DFT results

1. ZrMoMn (Cmcm): DFT (r2SCAN) largest site-resolved magnetic moment 3.06 μB, spontaneous magnetization 0.00 T, unsigned degree of spin polarisation at EF 0.00 %, magnetic energy difference ΔE = E_other − EFM (lowest-energy other order) -46 meV per magnetic atom
2. antiperovskite tetramanganese nitride (Pm-3m, No. 221): DFT (r2SCAN) largest site-resolved magnetic moment 4.25 μB, spontaneous magnetization 1.08 T, unsigned degree of spin polarisation at EF 19 %, magnetic energy difference ΔE = E_other − EFM (lowest-energy other order) -172 meV per magnetic atom [measured: ordered moment 4 μB (for Mn, corner site), saturation magnetisation 0.23 T (cubic, 298 K)]
3. TiRu3O8 (Immm): DFT (r2SCAN) (remark: the magnetic order is undecided) largest site-resolved magnetic moment 1.03 μB, spontaneous magnetization 0.00 T, unsigned degree of spin polarisation at EF 0.00 %
4. Dy1 Mn2 Si2 (I4/mmm, No. 139): DFT (r2SCAN) (remark: 4f moments left out) largest site-resolved magnetic moment 2.36 μB, spontaneous magnetization 0.00 T, unsigned degree of spin polarisation at EF 0.00 %, magnetic energy difference ΔE = E_other − EFM (lowest-energy other order) -30 meV per magnetic atom [measured: saturation moment per atom 1.31 μB (ThCr2Si2 type, powder, 4.2 K, at 20 kOe, Faraday method)]
5. Ba2 Ir3 O8 (R-3m, No. 166): DFT (r2SCAN) (remark: the magnetic order is undecided) largest site-resolved magnetic moment 0.25 μB, spontaneous magnetization 0.00 T, unsigned degree of spin polarisation at EF 0.00 %, magnetic energy difference ΔE = E_other − EFM (lowest-energy other order) -3 meV per magnetic atom
6. Ca1 S8 V4 (F-43m, No. 216): DFT (r2SCAN) largest site-resolved magnetic moment 1.46 μB, spontaneous magnetization 0.27 T, magnetic energy difference ΔE = E_other − EFM (lowest-energy other order) 21 meV per magnetic atom
7. Li3FeV4O12 (C2): r2SCAN+U largest site-resolved magnetic moment 3.93 μB, spontaneous magnetization 0.00 T, magnetic energy difference ΔE = E_other − EFM (lowest-energy other order) -29 meV per magnetic atom
8. Ru2 Sc7 Te2 (Imm2, No. 44): hybrid DFT (HSE06) (remark: the magnetic order is undecided) largest site-resolved magnetic moment 0.34 μB, spontaneous magnetization 0.07 T, magnetic energy difference ΔE = E_other − EFM (lowest-energy other order) 5 meV per magnetic atom